With r2SCAN meta-GGA, we obtain for v_{O}^0 in monoclinic PdTbKO3 in C2/m (O-rich limit) a formation enthalpy of 2.74 eV.
Calculations on v_{Y}^0 in orthorhombic Ir2MgY2 in Immm (Y-rich limit) with r2SCAN meta-GGA yield a formation enthalpy of 3.63 eV.
With r2SCAN meta-GGA, we obtain for v_{Ta}^0 in tetragonal Ru4TaTi2Sc in P4/mmm (Ta-rich limit) a formation enthalpy of 3.79 eV.
Calculations on v_{N}^0 in zinc-blende GaN (N-rich limit) with r2SCAN meta-GGA yield a formation enthalpy of 3.80 eV.
With r2SCAN meta-GGA, we obtain for a neutral Zn vacancy in AgZn2InTe4 in I-42m (Zn-rich) a formation enthalpy of 2.18 eV.
With r²SCAN+U, we obtain for v_{O}^0 in orthorhombic UNaO3 in Pnma (O-rich limit) a formation enthalpy of 5.30 eV.
With r2SCAN meta-GGA, we obtain for v_{O}^0 in trigonal Sc4Y2O9 in P-3c1 (O-rich limit) a formation enthalpy of 6.99 eV.
With r2SCAN meta-GGA, we obtain for a neutral Hf vacancy in BaHfN2 in P4/nmm (Hf-rich) a formation enthalpy of 8.88 eV.
With r2SCAN meta-GGA, we obtain for v_{O}^0 in monoclinic BiO2 in C2/c (O-rich limit) a formation enthalpy of 1.19 eV.
With r²SCAN+U, we obtain for a neutral V vacancy in Ga2VO4 in Imma (V-rich) a formation enthalpy of 1.11 eV.
With GGA-PBEsol, we obtain for v_{Sr}^0 in trigonal InAg6Sr2 in P-3m1 (Sr-rich limit) a formation enthalpy of 2.58 eV.
With r2SCAN meta-GGA, we obtain for a neutral O vacancy in Ba2PdO3 in Immm (O-rich) a formation enthalpy of 3.23 eV.
Calculations on a neutral O vacancy in NiO in Fm-3m (O-rich) with r2SCAN meta-GGA yield a formation enthalpy of 3.87 eV.
With r2SCAN meta-GGA, we obtain for v_{O}^0 in liebenbergite (Ni2SiO4) (O-rich limit) a formation enthalpy of 5.19 eV.
Calculations on a neutral Se vacancy in Pb4Bi2Se7 in R-3m (Se-rich) with r²SCAN+rVV10 yield a formation enthalpy of 2.10 eV.
With r2SCAN meta-GGA, we obtain for v_{In}^0 in hexagonal In6Pt4Ca in P-6m2 (In-rich limit) a formation enthalpy of 1.53 eV.
Calculations on a neutral Ag vacancy in AgIn3P2Te2 in P-4m2 (Ag-rich) with r²SCAN+rVV10 yield a formation enthalpy of 0.17 eV.
Calculations on v_{O}^0 in scheelite-type MoCaO4 (O-rich limit) with HSE06 hybrid DFT yield a formation enthalpy of 5.01 eV.
With HSE06 hybrid DFT, we obtain for a neutral Se vacancy in Mg2CdSe3 in Cc (Se-rich) a formation enthalpy of 3.47 eV.
With r2SCAN meta-GGA, we obtain for v_{N}^0 in cubic YLi3N2 in Ia-3 (N-rich limit) a formation enthalpy of 3.99 eV.
Calculations on v_{O}^0 in pyrochlore Ir2Y2O7 (O-rich limit) with GGA-PBEsol yield a formation enthalpy of 3.77 eV.
Calculations on v_{W}^0 in orthorhombic WFe2O6 in Pbcn (W-rich limit) with r²SCAN+U yield a formation enthalpy of 14.01 eV.
With r²SCANh, we obtain for v_{O}^0 in tetragonal MoBaO4 (O-rich limit) a formation enthalpy of 5.17 eV.
With r2SCAN meta-GGA, we obtain for a neutral W vacancy in W5N6 in P63/mcm (W-rich) a formation enthalpy of 0.74 eV.